Calculated properties

[r2SCAN+rVV10] amorphous SiO2 slab carrying 4.1 F atoms per nm² of surface, etch step (*O)2SiF2 + CF2(g) → (*O)SiF2-CF2-*O (CF2 inserting into the Si-O back bond), Si–F = 1.56/1.58 Å and Si–O = 1.60/1.61 Å for one Si of the site before scission of its 1.61 Å bond, 1.45 nm² supercell (remark: one patch of a glass that a learned potential made; one site of one small amorphous model; the surface is metastable, as it has a lower form): ΔE_ZPE, adsorbed reactant to TS = 0.03 eV, zero-point correction to the barrier measured from the separated reactants = 0.06 eV, ΔZPE_ads (before reaction) = 0.04 eV, ZPE correction to ΔE_rxn (product relative to separated reactants) = 0.11 eV
[r2SCAN+rVV10//rev-vdW-DF2] the reaction CHNH* → CH* + NH* on Si-terminated tetragonal MoSi2(112) (remark: the same calculation in rev-vdW-DF2 missed its lab check): activation energy from the adsorbed reactant = 0.74 eV
[r2SCAN+rVV10] perovskite SrTiO3, (110) film clamped to the lattice of SrNbO3, space group Cc, pseudocubic axes a ≤ b (remark: not checked against measurements): lattice parameter a = 3.929 angstrom, unit-cell edge length b = 3.929 angstrom, lattice parameter c = 4.019 angstrom, V_f.u. = 61.97 Å³, average bond angle at the anions bridging octahedra = 169.9 °, greatest deviation of any interaxial angle from 90° = 2.7 °
[r2SCAN+rVV10 + SOC] CO_N defect in free-standing single-layer h-BN (remark: the conduction band edge is a weakly bound state; such values missed their lab check): (0/+) charge transition level below the CBM = 5.47 eV, (−/0) charge transition level below the CBM = 2.47 eV